Simulation summary

BiC₆F₃ in P1̄ by a learned potential, on a structure that the potential relaxed and DFT didn't => mean atomic volume of the structure optimised with a machine-learned potential and not with DFT 11.26 Å³ per atom, MLFF formation energy E_form of the MLFF-optimised structure without DFT re-optimisation -0.913 eV/atom, MLIP energy above competing phases (MLIP-relaxed structure, no DFT relaxation) 36 meV per atom
NaLi₂WO₃F₃ in P2₁/m by a learned potential, on a structure that the potential relaxed and DFT didn't => mean atomic volume of the structure optimised with a machine-learned potential and not with DFT 11.50 Å³ per atom, MLFF formation energy E_form of the MLFF-optimised structure without DFT re-optimisation -2.736 eV/atom, MLIP energy above competing phases (MLIP-relaxed structure, no DFT relaxation) 37 meV per atom
LiCoSbO₄ in P2₁/m by a learned potential, on a structure that the potential relaxed and DFT didn't => mean atomic volume of the structure optimised with a machine-learned potential and not with DFT 11.26 Å³ per atom, MLFF formation energy E_form of the MLFF-optimised structure without DFT re-optimisation -1.687 eV/atom, MLIP energy above competing phases (MLIP-relaxed structure, no DFT relaxation) 82 meV per atom
KCuCr₂S₄ in C2 by a learned potential, on a structure that the potential relaxed and DFT didn't => mean atomic volume of the structure optimised with a machine-learned potential and not with DFT 17.61 Å³ per atom, MLFF formation energy E_form of the MLFF-optimised structure without DFT re-optimisation -0.904 eV/atom, MLIP energy above competing phases (MLIP-relaxed structure, no DFT relaxation) 32 meV per atom